Calculated properties

* BeGaAsTe (11$\bar{2}$0) surface (R3m): r²SCAN+rVV10 ionization potential (IP) 5.33 eV
* pyrite-type MgTe$_2$ (1 0 0) surface: r²SCAN ionization potential (IP) 5.28 eV
* CdI2-type SiS$_2$ (0001) surface (P$\bar{3}$m1): r²SCAN+D4 ionization potential (IP) 6.75 eV
* ScGa(BO3)2 (R-3), (10-14) surface: r²SCAN ionization potential (IP) 7.35 eV